DFT results

[r2SCAN+SOC] (11-20) Mo2AlC surface (R3m, no. 160), t_film = 6.0 Å: work function = 3.93 eV
[DFT-HSE06] Y3NiZn2Al3 (P-62m, no. 189): density of states within about 0.2 eV of the Fermi level = 0.465 states/eV per atom
[HSE06+D3] LiScI4 (C2/m, no. 12): volume = 35.2 Å³ per atom
[DFT (LDA)] Ga2GeO5 (Pnnm), Ta substituting for Ge, 1 in 4: calculated widest gap near the Fermi level = 2.449 eV, calculated gap between filled and empty levels = 0.000 eV
[DFT-r2SCAN] ordered Ta0.75Nb0.25Mo (P4/mmm, no. 123), zirconium atom occupying a tantalum lattice site (Zr_Ta) (site 3 of 3), 1 of 12 replaced: lattice constant a = 4.558 Å, lattice constant c = 6.445 Å, mean distance from the doped site to its 8 nearest neighbours = 2.822 Å, change in volume per atom = 0.552 %
[DFT-r2SCAN] Zr2CuZn6, (0001) film, about 11 Å thick (on the ordered crystal's own axes), with Mg for the outermost Zn: calculated band gap = 0.00 eV
[DFT-PBEsol] Sr2HgP2 (Cmc2_1, no. 36), tellurium atom occupying a phosphorus lattice site (Te_P) (8-fold site), 1 of 12 replaced: calculated widest gap near the Fermi level = 0.467 eV, calculated gap between filled and empty levels = 0.000 eV
[DFT-r2SCAN] Th2Zn17-type Y2Co17, iridium atom occupying a cobalt lattice site (Ir_Co) (14-fold site), 1 of 34 replaced: density of states within about 0.4 eV of the Fermi level = 0.907 states/eV per atom, spin polarisation near the Fermi level = -67.08 %, net spin moment of the cell = 56.48 μB, largest spin moment on one atom = 1.963 μB
[DFT-HSE06] PdAgF4 (C2/m), (100) surface, 3.6 Å film: density of states within about 0.2 eV of the Fermi level = 0.114 states/eV per atom
[DFT-r2SCAN] (111) La3Sb surface (Pm-3m, no. 221), t_film = 8.5 Å: work function = 2.83 eV
[GW (G0W0 from HSE06)] ordered In0.25Al0.25Ga0.5P0.75As0.25 (Pm, no. 6): calculated band gap = 2.15 eV
[DFT (LDA)] Sr5N2S2 (C2/m, no. 12): calculated smallest direct gap = 0.818 eV
[SOGGA] Ta3Mo (Immm, no. 71), neutral molybdenum vacancy defect (v_Mo), 36-atom cell, Ta-rich growth conditions (remark: doubtful: it includes the strain energy of another functional's geometry): formation energy = 3.37 eV
[r2SCAN+D3(BJ)-ATM] Hf4C3Sb (P6_3/mmc, no. 194), neutral hydrogen at an interstitial site (H_i), supercell size: 48 atoms (remark: doubtful): density of states within about 0.4 eV of the Fermi level = 0.310 states/eV per atom
[DFT-HSE06] (100) CaRhBi surface (Pnma, no. 62), t_film = 10.9 Å: calculated band gap = 0.00 eV
[DFT-PBEsol] Ti3GaAl2, film, in (100) orientation,, thickness ≈ 8 Å, indexed as {112} in the underlying tetragonal cell: work function = 4.00 eV